Computed values

- monoclinic PmLuO<sub>3</sub> (space group Cm, #8): r2SCAN meta-GGA (remark: 4f moments left out) total magnetic moment per atom 0.00 μ_B/atom
- orthorhombic RbYCdTe<sub>3</sub> (space group Cmcm, #63): r²SCAN+rVV10 G 14 GPa, modulus of elasticity 34 GPa
- monoclinic NaFe(SeO<sub>3</sub>)<sub>2</sub> (space group P2<sub>1</sub>/c, #14): r2SCAN meta-GGA maximum spin polarization of the current over all directions 0.0 %, largest altermagnetic band splitting 0.00 eV, average altermagnetic spin splitting 0.000 eV, stabilization energy of the best altermagnetic state over the best non-altermagnetic state -0.2 meV per magnetic atom
- monoclinic Sr<sub>4</sub>Mn<sub>3</sub>O<sub>9</sub> (space group Cm, #8): r²SCAN+U largest local moment 4.11 μ_B, μ<sub>0M</sub> 0.00 T, magnetic energy difference ΔE = E<sub>other</sub> − E<sub>FM</sub> (lowest-energy other order) -84 meV per magnetic atom